* LiInAsCl (R3m): GGA-PBEsol (remark: doubtful) harmonic mean of the directional hole effective masses 0.170 m0
* Co₂MoVSi₂ (Pmn2₁), -1.5% biaxial strain parallel to (001): PET-MAD-S 1.6 (machine-learned potential) V/N 11.8 Å³ per atom
* WCTe (Cmc2₁): r²SCAN electronic density of states near the Fermi level (within about 0.2 eV) 0.453 states/eV per atom
* Mn₄NaSbO₇ (Cmc2₁): PBE+U a-axis length 6.556 angstrom, unit-cell parameter b 10.93 angstrom, cell length c 10.11 angstrom
* Si₂GeO₆ (C2), -1.5% strain applied along the [100] axis: PBE0@PBE calculated bandgap 7.30 eV
* rocksalt ZrN, +1.5% biaxial strain parallel to (110): GGA-PBEsol (remark: without LO-TO splitting) highest-frequency Γ mode without LO–TO splitting 493 cm-1
* WSnS₂Se₂ (P3m1): optB88-vdW electronic density of states near the Fermi level (within about 0.2 eV) 0.273 states/eV per atom, Hill-averaged shear modulus GH 23.63 GPa, Young's modulus E in the Hill approximation 59.28 GPa, elastic stiffness coefficient c11 130.4 GPa, elastic stiffness coefficient c12 32.97 GPa, elastic stiffness coefficient c13 15.32 GPa
* HfZr3S8 (P-42m), at 1.5 GPa: GGA-PBE V/N 20.3 Å³ per atom
* RhTa₂ (I4/mcm): PET-OMAD-S (machine-learned potential) elastic stiffness coefficient c44 58.61 GPa, Poisson's ratio (Hill) 0.385, longitudinal acoustic velocity (polycrystalline average) 4.343 km/s, transverse acoustic velocity vT in polycrystalline form 1.880 km/s, Debye temperature ΘD from the average sound velocity 247.6 K
* Al₈Cu₃Pt (C222), -3% biaxial strain parallel to (100): PET-OMAD-S (machine-learned potential) energy relative to the unstrained structure 14.56 meV/atom, direction-averaged in-plane stress σip (positive for tension) -5.085 GPa
* VS₂, 2D form, lattice parameters set to VSe₂ values: GGA-PBE largest local magnetic moment (spin contribution) 1.033 Bohr magnetons
* AlGaCu₂O₄ (P-3m1): GGA-PBEsol electron effective mass 0.52 m0
* HfTi3O8 (C2/m), -0.75% uniaxial strain along [001]: GGA-PBE (remark: doubtful) electron effective mass 0.96 m0
* ordered Ga₀.₇₅Al₀.₂₅N (P3m1), +1% biaxial strain parallel to (0001): r²SCAN (remark: without LO-TO splitting) highest-frequency Γ mode without LO–TO splitting 771 cm-1
* SnGeO₃ (C2/m), +0.75% biaxial strain parallel to (001): PBE0@PBE calculated Eg (direct) 2.378 eV
* Zn₂CdMgS₄ (Pm): GLLB-SC (remark: doubtful) harmonic mean of the directional hole effective masses 0.512 m0